Formula  Case  Functional  Remark  ¹⁷O quadrupolar coupling constant C_Q [MHz]  EFG tensor asymmetry
a-InGaZnO4 at a low density of 5.53 g/cm³  O atom (bonded to 1 In, 1 Ga and 2 Zn; 3.40 Å from the defect) at interstitial H (charge +1; as a hydroxyl; nearest metals In at 2.6 Å, In at 2.7 Å, Zn at 2.8 Å, Zn at 3.0 Å and In at 3.1 Å)  r²SCAN  such values missed their lab check; a learned potential made the glass  -1.70  0.68